Calculated properties

Crystal	Symmetry	Theory	Result
PdSbSe$_3$	#11	r2SCAN+rVV10	states at the Fermi level per eV per atom of its element (Pd 4d) 0.94; states at the Fermi level per eV per atom of its element (Sb 5s) 0.092; states at the Fermi level per eV per atom of its element (Sb 5p) 0.27; states at the Fermi level per eV per atom of its element (Se 4p) 0.66
Mg$_6$IrZn$_5$	#10	r²SCAN	states at the Fermi level per eV per atom of its element (Ir 5d) 0.34; states at the Fermi level per eV per atom of its element (Zn 3d) 0.004
Ca3Mg7Al2	R-3m	r²SCAN	states at the Fermi level per eV per atom of its element (Ca 3d) 0.70; states at the Fermi level per eV per atom of its element (Al 3p) 0.63
Ti$_3$Ni	#63	r²SCAN	states at the Fermi level per eV per atom of its element (Ti 3d) 0.77; states at the Fermi level per eV per atom of its element (Ni 3d) 0.40
Lu$_2$CoB$_6$	#55	r²SCAN	states at the Fermi level per eV per atom of its element (Lu 5d) 0.27; states at the Fermi level per eV per atom of its element (Lu 4f) 0.007; states at the Fermi level per eV per atom of its element (Co 3d) 0.54; states at the Fermi level per eV per atom of its element (B 2p) 0.11
Ti$_2$Ta$_3$Mo$_4$	#164	r²SCAN	states at the Fermi level per eV per atom of its element (Ti 3d) 1.10; states at the Fermi level per eV per atom of its element (Ta 5d) 0.76; states at the Fermi level per eV per atom of its element (Mo 4d) 0.86
LaAg$_5$Ga$_2$	#71	r²SCAN	states at the Fermi level per eV per atom of its element (La 5d) 0.81; states at the Fermi level per eV per atom of its element (La 4f) 0.10; states at the Fermi level per eV per atom of its element (Ag 4d) 0.059; states at the Fermi level per eV per atom of its element (Ga 4s) 0.050; states at the Fermi level per eV per atom of its element (Ga 4p) 0.61
Pt12Ga3Sb	P4/mmm	r²SCAN	states at the Fermi level per eV per atom of its element (Pt 5d) 0.58; states at the Fermi level per eV per atom of its element (Ga 4s) 0.002; states at the Fermi level per eV per atom of its element (Ga 4p) 0.014; states at the Fermi level per eV per atom of its element (Sb 5s) 0.001; states at the Fermi level per eV per atom of its element (Sb 5p) 0.037
Pd$_5$Zn$_2$As	#55	r²SCAN	states at the Fermi level per eV per atom of its element (Pd 4d) 0.27; states at the Fermi level per eV per atom of its element (Zn 3d) 0.003; states at the Fermi level per eV per atom of its element (As 4s) 0.077; states at the Fermi level per eV per atom of its element (As 4p) 0.43
Y2N	P-3m1	r2SCAN+rVV10	states at the Fermi level per eV per atom of its element (Y 4d) 0.57; states at the Fermi level per eV per atom of its element (N 2p) 0.058
Sb$_3$Te$_2$S$_2$	#12	r2SCAN+rVV10	states at the Fermi level per eV per atom of its element (Sb 5s) 0.013; states at the Fermi level per eV per atom of its element (Sb 5p) 0.37; states at the Fermi level per eV per atom of its element (Te 5s) 0.026; states at the Fermi level per eV per atom of its element (Te 5p) 0.094; states at the Fermi level per eV per atom of its element (S 3p) 0.092
YRu$_2$RhC	#123	r²SCAN	states at the Fermi level per eV per atom of its element (Y 4d) 0.068; states at the Fermi level per eV per atom of its element (Ru 4d) 0.76; states at the Fermi level per eV per atom of its element (Rh 4d) 0.42; states at the Fermi level per eV per atom of its element (C 2p) 0.035
La2Ni2Sn3	Cmcm	r²SCAN	states at the Fermi level per eV per atom of its element (La 5d) 0.54; states at the Fermi level per eV per atom of its element (La 4f) 0.052; states at the Fermi level per eV per atom of its element (Ni 3d) 0.56; states at the Fermi level per eV per atom of its element (Sn 5s) 0.017; states at the Fermi level per eV per atom of its element (Sn 5p) 0.26
Sc2MgPt4Ga	R-3m	r²SCAN	states at the Fermi level per eV per atom of its element (Sc 3d) 0.47; states at the Fermi level per eV per atom of its element (Pt 5d) 0.28; states at the Fermi level per eV per atom of its element (Ga 4s) 0.099; states at the Fermi level per eV per atom of its element (Ga 4p) 0.37
Ag$_3$BiO$_4$	#218	r²SCAN	states at the Fermi level per eV per atom of its element (Ag 4d) 0.51; states at the Fermi level per eV per atom of its element (Bi 6s) 0.016; states at the Fermi level per eV per atom of its element (Bi 6p) 0.060; states at the Fermi level per eV per atom of its element (O 2p) 0.50
CaRhCu	#74	r²SCAN	states at the Fermi level per eV per atom of its element (Ca 3d) 0.23; states at the Fermi level per eV per atom of its element (Rh 4d) 0.98; states at the Fermi level per eV per atom of its element (Cu 3d) 0.19
Ba$_2$MnSnTe$_5$	#36	r2SCAN+rVV10	states at the Fermi level per eV per atom of its element (Ba 5d) 0.021; states at the Fermi level per eV per atom of its element (Mn 3d) 0.075; states at the Fermi level per eV per atom of its element (Sn 5s) 0.011; states at the Fermi level per eV per atom of its element (Sn 5p) 0.007; states at the Fermi level per eV per atom of its element (Te 5s) 0.002; states at the Fermi level per eV per atom of its element (Te 5p) 0.10
BiTiGeO$_6$	#163	r²SCAN	states at the Fermi level per eV per atom of its element (Bi 6s) 0.55; states at the Fermi level per eV per atom of its element (Bi 6p) 0.020; states at the Fermi level per eV per atom of its element (Ti 3d) 0.15; states at the Fermi level per eV per atom of its element (Ge 4s) 0.007; states at the Fermi level per eV per atom of its element (Ge 4p) 0.030; states at the Fermi level per eV per atom of its element (O 2p) 0.28
Cr$_3$Al$_9$Si	#194	r²SCAN	states at the Fermi level per eV per atom of its element (Cr 3d) 0.91; states at the Fermi level per eV per atom of its element (Al 3p) 0.12; states at the Fermi level per eV per atom of its element (Si 3p) 0.11
Mn$_2$PdPt$_9$	#123	r²SCAN	states at the Fermi level per eV per atom of its element (Mn 3d) 0.15; states at the Fermi level per eV per atom of its element (Pd 4d) 0.66; states at the Fermi level per eV per atom of its element (Pt 5d) 0.84
Pr$_2$Ni$_5$B$_4$	#12	r²SCAN	states at the Fermi level per eV per atom of its element (Pr 5d) 0.49; states at the Fermi level per eV per atom of its element (Ni 3d) 0.52; states at the Fermi level per eV per atom of its element (B 2p) 0.24
YCoGa	#62	r²SCAN	states at the Fermi level per eV per atom of its element (Y 4d) 0.60; states at the Fermi level per eV per atom of its element (Co 3d) 0.66; states at the Fermi level per eV per atom of its element (Ga 4s) 0.026; states at the Fermi level per eV per atom of its element (Ga 4p) 0.37
Ca2In8Bi	P4/mmm	r²SCAN	states at the Fermi level per eV per atom of its element (Ca 3d) 0.42; states at the Fermi level per eV per atom of its element (In 5s) 0.12; states at the Fermi level per eV per atom of its element (In 5p) 0.37; states at the Fermi level per eV per atom of its element (Bi 6s) 0.053; states at the Fermi level per eV per atom of its element (Bi 6p) 0.36
fluorite-type LaH2	Fm-3m	r²SCAN	states at the Fermi level per eV per atom of its element (La 5d) 0.76; states at the Fermi level per eV per atom of its element (La 4f) 0.078; states at the Fermi level per eV per atom of its element (H 1s) 0.006